Simulation summary

crystal  case  theory  remark  result
Pca2_1 HfO2 (101) slab in vacuum (8 cation layers)  polar axis c, with 3 HF taken up on each face per 36 Å² cell  r2SCAN+rVV10  not checked against measurements; it may have no barrier to the lower form; only metastable  cation layer 7–8 spacing change vs. bulk (layer 1 at the positive polar face) 5.7 %
Pca2_1 ZrO2 (011) slab in vacuum (8 cation layers)  polar axis c, with 3 HF taken up on each face per 38 Å² cell  r2SCAN+rVV10  not checked against measurements  cation layer 7–8 spacing change vs. bulk (layer 1 at the positive polar face) -2.3 %
Pca2_1 Hf0.5Zr0.5O2 (001) slab in vacuum (12 cation layers)  polar axis c, Hf and Zr in alternate planes, 1×2 cell, with 1 × (O²⁻ added on the positive face and O²⁻ taken off on the negative face) per 53 Å² cell  r2SCAN+rVV10  not checked against measurements  cation layer 7–8 spacing change vs. bulk (layer 1 at the positive polar face) -0.1 %; cation layer 8–9 spacing change vs. bulk (layer 1 at the positive polar face) -0.1 %; cation layer 9–10 spacing change vs. bulk (layer 1 at the positive polar face) 0.0 %; cation layer 10–11 spacing change vs. bulk (layer 1 at the positive polar face) 0.5 %; cation layer 11–12 spacing change vs. bulk (layer 1 at the positive polar face) 7.3 %
freestanding (110)-oriented film of rocksalt MgO (Fm-3m, 10 cation layers thick)  2×2 cell, with 3 H2O taken up on each face per 50 Å² cell  r2SCAN+rVV10  not checked against measurements; sensitive to the arrangement of H  percent change in the distance between cation planes 7 and 8 with respect to the bulk (counting from the side with the higher vacuum level) 0.6 %; percent change in the distance between cation planes 8 and 9 with respect to the bulk (counting from the side with the higher vacuum level) -1.0 %; percent change in the distance between cation planes 9 and 10 with respect to the bulk (counting from the side with the higher vacuum level) 3.0 %